{"compound": "Cd2Zn3S4Se", "space_group": "Imm2", "system": "(100) surface, 5.9 Å film", "method": "HSE06", "calculated minimum direct band gap [eV]": 2.780}
{"compound": "TiCl2", "space_group": "C2/m", "system": "sheet, 1 layer", "method": "HSEsol", "calculated minimum direct band gap [eV]": 1.081}
{"compound": "K2HSBr", "space_group": "P21/m", "system": "(010) surface, 9.6 Å film", "method": "HSE06", "calculated minimum direct band gap [eV]": 4.090}
{"compound": "Ag2Ca3F8", "space_group": "P2/m", "system": "(100) face, t_film = 13.3 Å", "method": "LDA", "remark": "doubtful: the result may owe much to the strain of another method's geometry", "calculated minimum direct band gap [eV]": 1.972}
{"compound": "CuZnGaSe3", "space_group": "Cm", "system": "(010) surface, 7.9 Å film", "method": "r2SCAN", "calculated minimum direct band gap [eV]": 1.608}
{"compound": "MgCd4O5", "space_group": "I4/mmm", "method": "HISS", "calculated minimum direct band gap [eV]": 3.273}
{"compound": "Ca2Ti3O8", "space_group": "C2/m", "system": "(110) surface, 10.4 Å film", "method": "HSE06", "calculated minimum direct band gap [eV]": 4.667}
{"compound": "zinc telluride (ZnTe)", "space_group": "Pmmn", "system": "(010) face, t_film = 19.8 Å", "method": "HSE06", "calculated minimum direct band gap [eV]": 2.259, "observed": "bulk ZnTe (F-43m): band gap 2.3 eV (300 K)"}
{"compound": "Ba2CdAsBi", "space_group": "Cmc21", "system": "(100) surface, 9.4 Å film", "method": "HSE06", "calculated minimum direct band gap [eV]": 0.745}
{"compound": "BiLaO4", "system": "film with its surfaces parallel to the (001) planes, ≈10-Å-thick layer with the outermost O substituted by Se, indices in the ordered crystal's lattice basis", "method": "HSE06", "calculated minimum direct band gap [eV]": 0.942}
{"compound": "potassium tribromide (KBr3)", "space_group": "R-3m", "system": "(10-10) face, t_film = 10.7 Å", "method": "HSE06", "calculated minimum direct band gap [eV]": 2.970}
{"compound": "Cs2WO2F4", "space_group": "C2/m", "system": "(010) surface, 6.1 Å film", "method": "HISS", "calculated minimum direct band gap [eV]": 5.306}